Formula; Space group; Functional; Enthalpy of formation [eV per atom]
Sr2HfTe4; Pbam; PET-OMat-S (machine-learned potential); -1.3